DFT results

crystal, system, method, remark, result
gas-phase reaction CH3CHNH → CH2CHNH + H, -, RPBE//PBE0-D3(BJ), not checked against measurements, reaction enthalpy Δ_rH at T = 298 K 355.4 kJ mol⁻¹
the gas-phase reaction InEt3 + H2S → InEt2(SH) + C2H6, -, CCSD(T)//PBE0-D3(BJ), not checked against measurements, reaction enthalpy ΔH_r at T = 298 K -136.4 kJ mol⁻¹
gas-phase silylation reaction VOCl3 + Si2H6 → VO(SiH3)Cl2 + SiH3Cl, -, r²SCAN-D4//ωB97X-D3(BJ), "not checked against measurements; a species has a lower, rearranged form", enthalpy change of the reaction at 298 K 39.6 kJ mol⁻¹
the gas-phase reaction SnMe3(NHtBu) → SnMe3(NH2) + Me2C=CH2, -, ωB97M(2)//PBE0-D3(BJ), not checked against measurements, reaction enthalpy ΔH_r at T = 298 K 67.0 kJ mol⁻¹
the gas-phase ligand exchange WO2Cl2 + AlH3 → WH(O)2Cl + AlH2Cl, -, PBE0-D3(BJ)//ωB97X-D3(BJ), not checked against measurements, enthalpy change of the reaction at 298 K -32.5 kJ mol⁻¹
metathesis reaction MoO2Cl2 + Al(C2H5)3 → MoO2(C2H5)Cl + Al(C2H5)2Cl in the gas phase, -, CCSD(T)//ωB97X-D3(BJ), not checked against measurements, enthalpy change of the reaction at 298 K -67.4 kJ mol⁻¹
the gas-phase oxidative addition Ru(tmm)(CO)2 + NH3 → RuH(NH2)(tmm)(CO)2, tmm: trimethylenemethane, PW6B95-D3(BJ)//ωB97X-D3(BJ), "the same calculation in ωB97M-V missed its lab check on transition metals' reaction enthalpies; a species has a lower, rearranged form", enthalpy change of the reaction at 298 K 100.1 kJ mol⁻¹
gas-phase oxidative addition Rh(EtCp)(CO) + NH3 → RhH(EtCp)(NH2)(CO), -, PW6B95-D3(BJ)//ωB97X-D3(BJ), the same calculation in ωB97M-V missed its lab check on transition metals' reaction enthalpies, enthalpy change of the reaction at 298 K -42.1 kJ mol⁻¹
gas-phase reaction CH2CHCHCH2 → CH2CCCH2 + H2, -, optB88-vdW//PBE0-D3(BJ), not checked against measurements, reaction enthalpy Δ_rH at T = 298 K 179.6 kJ mol⁻¹
gas-phase reaction SiCl4 + NH3 → SiCl3(NH2) + HCl, -, CCSD(T)//PBE0-D3(BJ), -, reaction enthalpy ΔH_r at T = 298 K 13.4 kJ mol⁻¹
gas-phase reaction cyclo[C(CH3)(SiI3)CHCHCHCH] → cyclo[C(CH2)CHCHCHCH] + SiHI3, -, r²SCAN+rVV10//PBE0-D3(BJ), not checked against measurements, reaction enthalpy Δ_rH at T = 298 K 136.3 kJ mol⁻¹
gas-phase reaction Si(NHMe)4 → SiH(NHMe)3 + HN=CH2, -, ωB97M-V//PBE0-D3(BJ), not checked against measurements, reaction enthalpy ΔH_r at T = 298 K 180.3 kJ mol⁻¹; Gibbs free energy of reaction at 298 K and 1 bar 126 kJ mol⁻¹; Gibbs free energy of reaction at 500 K and 1 bar 89 kJ mol⁻¹; Gibbs free energy of reaction at 700 K and 1 bar 53 kJ mol⁻¹